Computed values

- LuCr2Si2 (space group I4/mmm): r²SCAN bulk modulus K 105 GPa
- perovskite LaVO3 (space group Pnma): r²SCAN+U mass density 6.49 g cm⁻³